Simulation summary

clean (001)-oriented slab of monoclinic HfO<sub>2</sub>, etch step Cl2(g) → Cl (on 1 Hf and 1 O) + Cl (on 2 Hf) (Cl2 breaking its Cl-Cl bond), cell area 1.06 nm² | r²SCAN+rVV10 (remark: the saddle covers only a later part of the step; the saddle may be that of another motion; the surface is metastable, as it has a lower form) | Cl–Cl distance at the saddle point, bond broken by the reaction: 3.21 Å | ω<sub>imag</sub> at the TS, lower bound on its absolute value: 71 cm⁻¹